Simulation summary

formula & case & method & remark & result \\
\hline
a-SiO₂ (4.1 OH/nm²) & reaction [C4H7O2]* + Hf(NMe2)4 → NMe2* + [C4H7O2]Hf(NMe2)3 (Hf(NMe2)4 = tetrakis(dimethylamido)hafnium) at a full inhibitor layer of butanoic acid (bound by nPrCOOH + OH* → C4H7O2* + H2O; 3.4 per nm²), less one molecule per cell,, surface cell area 1.45 nm², p = 10 Pa & transition-state theory on rev-vdW-DF2//r²SCAN+rVV10 & not checked against measurements; a higher saddle may lie on the way; an unconfirmed saddle; one patch of a glass that a learned potential made; the slab has a lower form; with estimated vibrations & decadic logarithm of the rate coefficient in s⁻¹ for reaction out of the adsorbed state at 250 °C 1.0 \\
a-Si₃N₄ with 4.3 NH₂/nm² and 4.3 NH/nm² & reaction [C11H19O2]* + HfCp(NMe2)3 → NMe2* + [C11H19O2]Hf(C5H5)(NMe2)2 (HfCp(NMe2)3 = (cyclopentadienyl)tris(dimethylamido)hafnium) at a full inhibitor layer of 2,2,6,6-tetramethyl-3,5-heptanedione (enol) (bound by Hthd + NH2* → C11H19O2* + NH3; 1.7 per nm²), surface cell area 1.16 nm², p = 10 Pa & transition-state theory on ωB97M-V//r²SCAN+rVV10 & not checked against measurements; from a constrained structure, not a true saddle; its edge-sharing tetrahedra may be unusually reactive; one patch of a glass that a learned potential made; the slab has a lower form; with estimated vibrations & decadic logarithm of the rate coefficient in s⁻¹ for reaction out of the adsorbed state at 250 °C -60.8 \\
bare ruthenium(0001) & reaction [C2F3O2]* + Ru(tmm)(CO)3 → [C2F3O2]Ru(tmm)(CO)2* + CO (Ru(tmm)(CO)3 = tricarbonyl(trimethylenemethane)ruthenium) at a full inhibitor layer of CF3COOH (bound by CF3COOH → C2O2F3* + ½ H2; 6.3 per nm²), less one molecule per cell,, surface cell area 1.57 nm², p = 10 Pa & transition-state theory on optB88-vdW//r²SCAN+rVV10 & not checked against measurements; a higher saddle may lie on the way; an unconfirmed saddle; with estimated vibrations & decadic logarithm of the rate coefficient in s⁻¹ for reaction out of the adsorbed state at 250 °C -11.5 \\
bare platinum(111) & reaction HfCpCl3 → Hf(C5H5)Cl2* + Cl* (HfCpCl3 = trichloro(cyclopentadienyl)hafnium), surface cell area 1.07 nm², p = 10 Pa & transition-state theory on optB88-vdW//r²SCAN+rVV10 & r2SCAN+rVV10 missed its lab check on sticking probabilities; its electronic state is in doubt & decadic logarithm of the rate coefficient in s⁻¹ for reaction out of the adsorbed state at 250 °C 10.7 \\
amorphous HfO2 with 6.7 OH per nm² & reaction [C4H9S]* + Hf(NMe2)4 → NMe2* + [C4H9S]Hf(NMe2)3 (Hf(NMe2)4 = tetrakis(dimethylamido)hafnium) at a full inhibitor layer of butanethiol (bound by BuSH + OH* → C4H9S* + H2O; 3.3 per nm²), less one molecule per cell,, 1.19 nm² cell, gas at 10 Pa & transition-state theory on ωB97M-V//r²SCAN+rVV10 & not checked against measurements; from a constrained structure, not a true saddle; one patch of a glass that a learned potential made; the products lie above the transition state; the top may be a constrained point on the way into the layer; with estimated vibrations & decadic logarithm of the rate coefficient in s⁻¹ for reaction out of the adsorbed state at 250 °C 8.1 \\
bare molybdenum(110) & reaction MoCl5 → MoCl5* (between the inhibitors) at a full inhibitor layer of pivalic acid (bound by tBuCOOH → C5H9O* + O* + ½ H2; 2.6 per nm²), surface cell area 1.54 nm², p = 10 Pa & transition-state theory on optB88-vdW//r²SCAN+rVV10 & not checked against measurements; from a constrained structure, not a true saddle; the adsorbed precursor is ionized, so this holds only at about one per cell; the top may be a constrained point on the way into the layer; with estimated vibrations & decadic logarithm of the rate coefficient in s⁻¹ for reaction out of the adsorbed state at 400 °C 9.0 \\
a-MoO₃ surface (4.1 OH nm⁻²) representing the native oxide of molybdenum & reaction Ru(dmbd)(CO)3 → C9H9O3Ru* + H* (by C-H scission; Ru(dmbd)(CO)3 = tricarbonyl(2,3-dimethylbutadiene)ruthenium), surface cell area 1.46 nm², p = 10 Pa & transition-state theory on rev-vdW-DF2//r²SCAN+rVV10 & this method missed its lab check on sticking probabilities; an electron probably moves on adsorption; from a constrained structure, not a true saddle; one patch of a glass that a learned potential made; with estimated vibrations & decadic logarithm of the rate coefficient in s⁻¹ for reaction out of the adsorbed state at 250 °C -0.1 \\
AlN(0001), with NH2 on three in four of the top Al atoms and NH3 on the rest, carrying the product of Mo(CO)6 → Mo(CO)5* + CO & reaction Mo(CO)5* + H2 → Mo(CO)4(H2)* + CO, 1.00 nm² cell, gas at 10 Pa & transition-state theory on rev-vdW-DF2//r²SCAN+rVV10 & not checked against measurements; a lower path may exist; the ligand could probably leave far faster unaided; the polar slab has an unscreened field; the saddle may be that of another motion & decadic logarithm of the rate coefficient in s⁻¹ for reaction out of the adsorbed state at 250 °C 0.5 \\
a-Al₂O₃ (7.2 OH/nm²) & reaction O-H* + MoCl5 → O-MoCl4* + HCl at a full inhibitor layer of hexanethiol (bound by HexSH + OH* → C6H13S* + H2O; 4.5 per nm²), surface cell area 1.11 nm², p = 10 Pa & transition-state theory on rev-vdW-DF2//r²SCAN+rVV10 & not checked against measurements; from a constrained structure, not a true saddle; one patch of a glass that a learned potential made; the slab has a lower form; with estimated vibrations & decadic logarithm of the rate coefficient in s⁻¹ for reaction out of the adsorbed state at 400 °C -6.0 \\
bare cobalt(0001) & reaction EtOH → C2H5O* + H* (by C-H scission; EtOH = ethanol), surface cell area 0.84 nm², p = 10 Pa & transition-state theory on rev-vdW-DF2//r²SCAN+rVV10 & this method missed its lab check on sticking probabilities & decadic logarithm of the rate coefficient in s⁻¹ for reaction out of the adsorbed state at 250 °C 5.2 \\
Si(100)-(2×1) with two Cl per dimer, one on each dimer atom & reaction SiH4 → SiH3* + H* (opening one of the surface's Si-Si bonds), surface cell area 1.18 nm², p = 10 Pa & transition-state theory on optB88-vdW//r²SCAN+rVV10 & r2SCAN+rVV10 missed its lab check on sticking probabilities; with estimated vibrations & decadic logarithm of the rate coefficient in s⁻¹ for reaction out of the adsorbed state at 250 °C -11.4 \\
bare Cu(111) & reaction [C2H5S]* + Hf(NMe2)4 → NMe2* + [C2H5S]Hf(NMe2)3 (Hf(NMe2)4 = tetrakis(dimethylamido)hafnium) at a full inhibitor layer of ethanethiol (bound by EtSH → C2H5S* + ½ H2; 6.1 per nm²), less one molecule per cell,, 1.48 nm² cell, gas at 10 Pa & transition-state theory on rev-vdW-DF2//r²SCAN+rVV10 & not checked against measurements; from a constrained structure, not a true saddle; with estimated vibrations & decadic logarithm of the rate coefficient in s⁻¹ for reaction out of the adsorbed state at 250 °C -11.2 \\
bare W(110) & reaction [S]* + HfCp(NMe2)3 → NMe2* + [S]Hf(C5H5)(NMe2)2* (HfCp(NMe2)3 = (cyclopentadienyl)tris(dimethylamido)hafnium) at a full inhibitor layer of benzenethiol (bound by PhSH → C6H5* + S* + ½ H2; 2.0 per nm²), 1.48 nm² cell, gas at 10 Pa & transition-state theory on optB88-vdW//r²SCAN+rVV10 & not checked against measurements; from a constrained structure, not a true saddle; with estimated vibrations & decadic logarithm of the rate coefficient in s⁻¹ for reaction out of the adsorbed state at 250 °C -12.2 \\
clean TiN (100) facet & reaction HCOOH → O2CH* + H* (by O-H scission, with the H going to the surface's N), surface cell area 1.16 nm², p = 10 Pa & transition-state theory on rev-vdW-DF2//r²SCAN+rVV10 & this method missed its lab check on sticking probabilities & decadic logarithm of the rate coefficient in s⁻¹ for reaction out of the adsorbed state at 250 °C 12.9; log10 of the back-reaction rate constant in s⁻¹ at 250 °C 8.2; log10 of the site-normalised forward rate (s⁻¹) at 250 °C, reverse step neglected 4.5 \\
hydroxylated monoclinic ZrO2(-111), with 4.5 bridging OH per nm², carrying the product of O-H* + Ru(EtCp)2 → O-Ru(EtCp)* + EtCpH & reaction Ru(EtCp)* + H2 → RuH(EtCp)* + H* (with that H on an atom that held the fragment), 1.33 nm² cell, gas at 10 Pa & transition-state theory on HSE06-D3(BJ)//r²SCAN+rVV10 & not checked against measurements; the precursor's own reaction is doubtful & decadic logarithm of the rate coefficient in s⁻¹ for reaction out of the adsorbed state at 250 °C 8.4 \\
amorphous WO₃ slab with a surface OH density of 4.1 per nm², modeling the native oxide on tungsten & reaction O-H* + MoO2(acac)2 → O-MoO(OH)(acac)2* (MoO2(acac)2 = bis(acetylacetonato)dioxomolybdenum), surface cell area 1.46 nm², p = 10 Pa & transition-state theory on ωB97M-V//r²SCAN+rVV10 & r2SCAN+rVV10 missed its lab check on sticking probabilities; a lower path may exist; one patch of a glass that a learned potential made; with estimated vibrations & decadic logarithm of the rate coefficient in s⁻¹ for reaction out of the adsorbed state at 250 °C 3.0 \\
a-Ta₂O₅ (4.7 OH/nm²) & reaction HfCp(NMe2)3 → Hf(C5H5)(NMe2)2* + NMe2* (HfCp(NMe2)3 = (cyclopentadienyl)tris(dimethylamido)hafnium), surface cell area 1.27 nm², p = 10 Pa & transition-state theory on optB88-vdW//r²SCAN+rVV10 & r2SCAN+rVV10 missed its lab check on sticking probabilities; one patch of a glass that a learned potential made; the slab has a lower form; with estimated vibrations & decadic logarithm of the rate coefficient in s⁻¹ for reaction out of the adsorbed state at 250 °C 10.5 \\
wurtzite CoO(0001) with 5.7 bridging OH per nm² (a model of cobalt's native oxide) & reaction H2 → H* + H*, 1.40 nm² cell, gas at 10 Pa & transition-state theory on HSE06-D3(BJ)//r²SCAN+rVV10 & r2SCAN+rVV10 missed its lab check on barriers; with estimated vibrations & decadic logarithm of the rate coefficient in s⁻¹ for reaction out of the adsorbed state at 250 °C 7.1 \\
a-TiO₂ (4.1 OH/nm²) & reaction HfCl4 → HfCl4* (between the inhibitors) at a full inhibitor layer of trimethoxy(propyl)silane (bound by Si(nPr)(OMe)3 + H* → SiC5H13O2* + CH4O; 2.0 per nm²), surface cell area 1.46 nm², p = 10 Pa & transition-state theory on optB88-vdW//r²SCAN+rVV10 & not checked against measurements; from a constrained structure, not a true saddle; one patch of a glass that a learned potential made; the top may be a constrained point on the way into the layer; with estimated vibrations & decadic logarithm of the rate coefficient in s⁻¹ for reaction out of the adsorbed state at 250 °C 4.7 \\